## chlorine-covered silicon (001) 2×1 surface, reaction H(g) + Cl* → HCl(g) (abstraction by a radical) at a surface Ge atom next to Si, A = 2.36 nm² per surface cell
HSE06-D3(BJ)//r²SCAN+rVV10 results
remark: not checked against measurements
adsorption energy before reaction (negative if bound): -0.02 eV
reaction energy (from the separated reactants to the separated products): -0.83 eV
reaction energy (from the separated reactants to the adsorbed products, before desorption): -0.99 eV
desorption energy of the gaseous product: 0.16 eV

## bare anatase TiO2(101), etch step Cl2(g) → Cl (on 1 O) + Cl (on 1 Ti) (Cl2 breaking its Cl-Cl bond), 1.16 nm² cell
rev-vdW-DF2//r²SCAN+rVV10 results
remark: not checked against measurements
adsorption energy before reaction (negative if bound): -0.36 eV
reaction energy (from the separated reactants to the product): 0.03 eV

## Si(100)-(2×1), with one H on each dimer atom, etch step H2O2(g) → H2O (near the surface, with no covalent bond to it) + O (on its neighbour Si and a further Si), with the surface's Si-Si parted (the first reaction of H2O2 near the Si-Si back bond of (*Si)2(*SiH)SiH), 1.18 nm² cell
HSE06-D3(BJ)//r²SCAN+rVV10 with a CCSD(T) cluster correction results
remark: not checked against measurements
adsorption energy before reaction (negative if bound): -0.25 eV
reaction energy (from the separated reactants to the product): -5.06 eV

## non-crystalline SiO2 with 4.1 surface OH per nm², reaction O-H* + SiMe3(NHSiMe3) → O-SiMe3* + SiMe3(NH2) (first ligand exchange), A = 1.45 nm² per surface cell
RPBE//r²SCAN+rVV10 results
remark: not checked against measurements; one patch of a glass that a learned potential made
adsorption energy before reaction (negative if bound): 0.27 eV
reaction energy (from the separated reactants to the separated products): -0.63 eV
reaction energy (from the separated reactants to the separated products, at the best site found): -0.45 eV
reaction energy (from the separated reactants to the adsorbed products, before desorption): 0.04 eV
desorption energy of the gaseous product: -0.67 eV

## fluorinated m-HfO2(-111) with 18.3 F/nm², ligand transfer F* + AlCl(CH3)2 → CH3* + AlFCl(CH3), which hands CH3 to a top Hf atom (originally bonded to 5 F and 3 O; already with 2 CH3 in place of as many F), surface area of 1.31 nm² per cell
r²SCAN+rVV10 results
remark: not checked against measurements; the starting surface has a lower form; the surface is metastable, as it has a lower form
adsorption energy before reaction (negative if bound): -1.42 eV

## H-covered 4H-SiC(11-20), reaction SiH2(g) + H* → SiH3* (insertion in a surface bond) at a surface Si atom, 1.07 nm² cell
ωB97M-V//r²SCAN+rVV10 with a CCSD(T) cluster correction results
remark: not checked against measurements; a structure isn't fully relaxed
adsorption energy before reaction (negative if bound): -0.80 eV
reaction energy (from the separated reactants to the product): -2.41 eV

## GaN(0001)-2×2, N adatom structure, H-covered, reaction Al(CH3)3(g) + H* → Al(CH3)2* + CH4(g) (exchange with a surface group; the molecule's C atom bonds to the surface group's H atom, and the rest of the molecule stays on the surface) at a surface N adatom, A = 1.05 nm² per surface cell
HSE06-D3(BJ)//r²SCAN+rVV10 results
remark: not checked against measurements
adsorption energy before reaction (negative if bound): -1.20 eV
reaction energy (from the separated reactants to the separated products): -1.37 eV
reaction energy (from the separated reactants to the adsorbed products, before desorption): -1.66 eV
desorption energy of the gaseous product: 0.29 eV

## clean w-ZnO(10-10), ligand transfer O* + TiF4 → O-TiF3* + F*, which hands F to a top Zn atom (originally bonded to 3 O), surface area of 1.34 nm² per cell
rev-vdW-DF2//r²SCAN+rVV10 results
remark: not checked against measurements
adsorption energy before reaction (negative if bound): -1.85 eV

## β-Si3N4(0001) terminated with 6.0 NH2 and 6.0 NH groups per nm², reaction N-H* + GaEt3 → N-GaEt2* + C2H6 (first ligand exchange), A = 1.50 nm² per surface cell
r²SCAN+rVV10 results
remark: not checked against measurements
adsorption energy before reaction (negative if bound): -1.21 eV
reaction energy (from the separated reactants to the separated products): -0.95 eV
reaction energy (from the separated reactants to the separated products, at the best site found): -1.20 eV
reaction energy (from the separated reactants to the adsorbed products, before desorption): -1.25 eV
desorption energy of the gaseous product: 0.30 eV

## H-passivated Ge(111), reaction AsH3(g) + H* → AsH2* + H2(g) (exchange with a surface group; the two bonds swap partners) at a surface Ge atom, A = 1.25 nm² per surface cell
rev-vdW-DF2//r²SCAN+rVV10 results
remark: not checked against measurements
adsorption energy before reaction (negative if bound): -0.13 eV
reaction energy (from the separated reactants to the separated products): -0.57 eV
reaction energy (from the separated reactants to the adsorbed products, before desorption): -0.61 eV
desorption energy of the gaseous product: 0.04 eV

## fluorinated β-Ga2O3 (010) surface with an F coverage of 11.6 nm⁻², ligand transfer F* + HBr → Br* + HF, which hands Br to a top Ga atom (originally bonded to 3 F and 2 O), surface area of 1.37 nm² per cell
r²SCAN+rVV10 results
remark: not checked against measurements; the surface is metastable, as it has a lower form
adsorption energy before reaction (negative if bound): -0.74 eV
reaction energy (from the separated reactants to the separated products): -0.59 eV
reaction energy (from the separated reactants to the adsorbed products, before desorption): -1.66 eV
desorption energy of the gaseous product: 1.07 eV

## monoclinic ZrO2(-111) ALD starting surface with 4.5 bridging hydroxyls (OH) per nm², reaction O-H* + GaMe3 → O-GaMe2* + CH4 (first ligand exchange), A = 1.33 nm² per surface cell
RPBE//r²SCAN+rVV10 results
remark: not checked against measurements
adsorption energy before reaction (negative if bound): -0.03 eV
reaction energy (from the separated reactants to the separated products): -0.09 eV
reaction energy (from the separated reactants to the separated products, at the best site found): -1.02 eV
reaction energy (from the separated reactants to the adsorbed products, before desorption): 0.05 eV
desorption energy of the gaseous product: -0.15 eV